Calculated properties

Task: estimate the r²SCAN result for trigonal Ti2Nb2CN in P3m1, no. 156.
Answer: density 6.382 g/cm³, mean distance to the nearest neighbour 2.138 Å, lattice constant a 3.072 Å, lattice constant c 9.790 Å and mean distance from the Ti site to its 3 nearest neighbours 2.117 Å

Task: estimate the r2SCAN+D3(BJ) result for monoclinic NbMo3S7Se in Cm, no. 8.
Answer: density 5.112 g/cm³, mean distance to the nearest neighbour 2.419 Å, lattice constant a 25.19 Å, lattice constant b 3.232 Å, lattice constant c 5.600 Å and β of the conventional cell 102.8 °

Task: estimate the r²SCAN result for orthorhombic AgCu3Al8 in C222, no. 21.
Answer: density 4.704 g/cm³, mean distance to the nearest neighbour 2.531 Å, lattice constant a 4.923 Å, lattice constant b 8.533 Å, lattice constant c 8.646 Å and mean distance from the Ag site to its 10 nearest neighbours 2.614 Å

Q: What does r2SCAN+D3(BJ) give for triclinic C8H6N2O2Se4 in P-1, no. 2?
A: The density is 2.763 g/cm³, the mean distance to the nearest neighbour is 1.320 Å, the lattice constant a is 4.689 Å, the lattice constant b is 6.009 Å, the lattice constant c is 10.58 Å and the mean distance from the Se site to its first shell of neighbours is 1.853 Å.

Q: What does r²SCAN give for LaZnAlGaSn in P4mm?
A: The density is 6.308 g/cm³, the mean distance to the nearest neighbour is 2.726 Å, the lattice constant a is 4.537 Å, the lattice constant c is 21.47 Å and the mean distance from the Sn site to its 5 nearest neighbours is 2.754 Å.

Q: What does r²SCAN give for tetragonal FeCo7 in P4/mmm, no. 123?
A: The density is 8.892 g/cm³, the mean distance to the nearest neighbour is 2.472 Å, the lattice constant a is 4.976 Å, the lattice constant c is 3.533 Å and the shortest distance from Co to another atom is 2.459 Å.

Q: What does PBEsol give for trigonal Mg3Hg3Se5Te in P3m1, no. 156?
A: The density is 5.802 g/cm³, the mean distance to the nearest neighbour is 2.624 Å, the lattice constant a is 4.335 Å, the lattice constant c is 21.05 Å and the mean distance from the Mg site to its 4 nearest neighbours is 2.617 Å.

Q: What does HSE06 give for triclinic Ba2SrCaS4 in P-1, no. 2?
A: The density is 3.773 g/cm³, the mean distance to the nearest neighbour is 3.031 Å, the lattice constant a is 8.703 Å, the lattice constant b is 8.707 Å and the lattice constant c is 8.709 Å.

Q: What does PBEsol give for NdNiBi in F-43m?
A: The density is 9.948 g/cm³, the mean distance to the nearest neighbour is 2.816 Å, the lattice constant a is 6.503 Å and the mean distance from the Nd site to its 4 nearest neighbours is 2.816 Å.

Q: What does r²SCAN give for TaAs in Pnma?
A: The density is 11.92 g/cm³, the mean distance to the nearest neighbour is 2.569 Å, the lattice constant a is 6.260 Å, the lattice constant b is 3.514 Å, the lattice constant c is 6.482 Å and the mean distance from the Ta site to its 6 nearest neighbours is 2.671 Å.

Task: estimate the r²SCAN result for orthorhombic AgSn2Sb in Imma, no. 74.
Answer: density 7.359 g/cm³, mean distance to the nearest neighbour 2.923 Å, lattice constant a 8.505 Å, lattice constant b 11.87 Å and lattice constant c 8.353 Å

Task: estimate the r²SCAN result for trigonal CMn2 in P-3m1, no. 164.
Answer: density 6.482 g/cm³, mean distance to the nearest neighbour 1.985 Å, lattice constant a 2.853 Å, lattice constant c 4.430 Å and mean distance from the Mn site to its 3 nearest neighbours 1.985 Å

Q: What does r²SCAN give for orthorhombic Hg5BeSe5Te in Pmm2, no. 25?
A: The density is 7.497 g/cm³, the mean distance to the nearest neighbour is 2.608 Å, the lattice constant a is 4.244 Å, the lattice constant b is 4.282 Å, the lattice constant c is 18.70 Å and the mean distance from the Be site to its 4 nearest neighbours is 2.438 Å.

Q: What does r²SCAN give for rock-salt HfN in Fm-3m?
A: The density is 13.80 g/cm³, the mean distance to the nearest neighbour is 2.262 Å, the lattice constant a is 4.525 Å and the shortest distance from Hf to another atom is 2.262 Å.
In experiments on HfN (Fm-3m), the density is 13.9 g/cm³ (cubic) and a = 4.54 Å (rock-salt).

Q: What does r²SCAN give for trigonal BAl2N2As in P3m1, no. 156?
A: The density is 3.979 g/cm³, the mean distance to the nearest neighbour is 1.827 Å, the lattice constant a is 3.201 Å, the lattice constant c is 15.78 Å and the mean distance from the N site to its first shell of neighbours is 1.856 Å.

Task: estimate the r²SCAN result for tetragonal Rb2VBr5 in I4mm, no. 107.
Answer: density 3.526 g/cm³, mean distance to the nearest neighbour 2.756 Å, lattice constant a 7.860 Å, lattice constant c 9.474 Å and mean distance from the V site to its 5 nearest neighbours 2.484 Å